Computed values

Compound & Case & Functional & Remark & Result \\
\hline
vacancy on the Ga site near the interface of SiO₂ and GaN (1-100) & 6.2-Å depth into GaN relative to interface 2, bonded to 4 N atoms & HISS & one site in one model; the defect moves or rebonds away from this site; the same calculation in HSE06 missed its lab check & defect transition level (+3/+2) above E_V of GaN 1.06 eV; defect transition level (+2/0) above E_V of GaN 1.05 eV \\
vacancy on the Ga site near the interface of Al₂SiO₅ and GaN (0001) & 6.1 Å deep in GaN from interface 1, the Ga-polar (0001) face of GaN in contact with Al₂SiO₅, 4-fold N coordinated & HSE06 & one site in one model; the defect moves or rebonds away from this site; not converged with the cell's size; this method missed its lab check & defect transition level (+4/+3) above E_V of GaN 0.09 eV; thermodynamic transition level (+4/+3), energy below the conduction band edge of GaN 3.12 eV; thermodynamic charge-state transition energy (+4/+3) measured from the valence band top of amorphous Al₂SiO₅ 0.88 eV; CTL (+4/+3) depth below the a-Al₂SiO₅ CBM 4.84 eV; defect transition level (+3/0) above E_V of GaN 0.90 eV; thermodynamic transition level (+3/0), energy below the conduction band edge of GaN 2.31 eV \\
an N vacancy with added O near the interface of Si3N4 on the polar faces of GaN & 1.4 Å into the amorphous Si3N4 from interface 2, the N face, (000-1), of GaN against Si3N4 & TASK & one site in one model; one charge is only metastable; the same calculation in HSE06 missed its lab check & defect transition level (+1/0) above E_V of GaN 3.43 eV \\
vacant Ga site near the interface of pseudomorphic Al₀.₂₅Ga₀.₇₅N on GaN(0001) & 1.6 Å into GaN from interface 2, N-face GaN (000-1) / Al₀.₂₅Ga₀.₇₅N, 4-fold N coordination & HISS & one site in one model; the defect moves or rebonds away from this site; the same calculation in HSE06 missed its lab check & defect transition level (+4/+3) above E_V of GaN 0.47 eV; defect transition level (+3/0) above E_V of GaN 1.11 eV \\
complex of one nitrogen vacancy and 2 hydrogen atoms near the interface of Al₂O₃ on GaN(0001) & interface 1 (Al₂O₃ on Ga-polar GaN(0001)), 1.5 Å into the GaN & r2SCAN & one site in one model; one charge is only metastable; the same calculation in HSE06 missed its lab check & defect transition level (+1/0) above E_V of GaN 2.52 eV; defect transition level (-1/-2) above E_V of GaN 3.21 eV \\
N vacancy close to the GaN(0001)/HfO₂ interface & 0.9 Å into the GaN from interface 2 (N-face (000-1) GaN against HfO₂), site bonded to 3 Ga + 1 Hf & TASK & one site in one model; a metastable level in HSE06; the same calculation in HSE06 missed its lab check & defect transition level (+1/0) above E_V of GaN 2.34 eV; defect transition level (0/-1) above E_V of GaN 2.30 eV; defect transition level (-2/-3) above E_V of GaN 3.01 eV \\